Simulation summary

| Formula | System | Theory | Remark | net spin moment, q = +2 [Bohr magnetons] | Minimum silicon–silicon separation across the vacancy in the +2 charge state [Å] |
|---|---|---|---|---|---|
| an O vacancy near the interface of Hf0.5Zr0.5O2/SiO2 on Si(001) | 2.2 Å into the amorphous SiO2 from interface 1, the upper (001) face of Si against SiO2, at a site bonded to 2 Si | DFT-HSE06 | one site in one model | 0.00 | 4.00 |